Computed values

## low-density non-crystalline InGaZnO4 (mass density 4.75 g/cm³), In atom (neighbours O at 2.10, 2.12, 2.16, 2.18 and 2.26 Å; nearest metal Zn at 2.88 Å; 2.52 Å from the defect) at an O vacancy (charge +1; the missing O was bonded to 3 In; nearest metals In at 2.1 Å, In at 2.3 Å, In at 2.5 Å, Ga at 3.2 Å and Zn at 3.6 Å)
HSE06 on r²SCAN geometries results
remark: not checked against measurements; a learned potential made the glass; it may ionize in a larger cell; this method's Ga and In couplings were 30 to 70% too small in two measured radicals; the isotropic part lacks core polarization; this form is never the stable one in HSE06
Fermi contact term for ¹¹⁵In: 834 MHz
¹¹⁵In HFCC (smallest-magnitude principal component): 824 MHz
principal hyperfine parameter Aii of ¹¹⁵In (second largest in magnitude): 826 MHz
largest-magnitude principal value of the ¹¹⁵In hyperfine tensor: 852 MHz